DFT results

Formula	Space group	Case	Functional	Remark	Result
BaCu₃InS₄ (barium copper indium sulfide)	Ama2	Zn_In defect, substitution level 1/4	hybrid DFT (HSE06)	doubtful: it includes the strain energy of another functional's geometry	energy of substitution 0.65 eV
Rh-Ni compound Rh₃Ni	Pm-3m	-	DFT (PBEsol)	-	mean atomic volume 12.9 Å³/atom